formula  case  functional  remark  result
interstitially B-doped Σ3 (111)[1-10] symmetric tilt GB in bcc W  uniaxial tensile strain along the GB normal at 0 K with fixed transverse dimensions, one boron atom per 0.17 nm² of GB, bicrystal of 30 sites, 4.5 Å wide at its narrowest, 14 Å between GBs, strain measured from the undoped bicrystal's length  r2SCAN  not fully relaxed  largest inscribed sphere radius at 24% strain, with atoms treated as points 2.7 Å; largest lateral slip between neighbouring atoms (at 24% strain) 2.8 Å
fcc Cu Σ5(210)[001] STGB (Pb on a host site at the boundary)  uniaxial tensile strain along the GB normal at 0 K with fixed transverse dimensions, one lead atom per 0.14 nm² of GB, bicrystal of 30 sites, 3.6 Å wide at its narrowest, 12 Å between GBs, strain measured from the undoped bicrystal's length  r2SCAN  not fully relaxed  largest inscribed sphere radius at 21% strain, with atoms treated as points 2.6 Å; largest lateral slip between neighbouring atoms (at 21% strain) 2.7 Å
Ga substituting for Ag at the Σ5 (310)[001] symmetric tilt grain boundary in fcc Ag  one Ga atom per 0.27 nm² of boundary, pulled along its normal at 0 K with the lateral lattice held, 40-site bicrystal 4.1 Å across at its narrowest with boundaries 13 Å apart, strain counted from the clean bicrystal's length  r2SCAN  not fully relaxed  largest inscribed sphere radius at 15% strain, with atoms treated as points 3.1 Å; largest lateral slip between neighbouring atoms (at 15% strain) 1.6 Å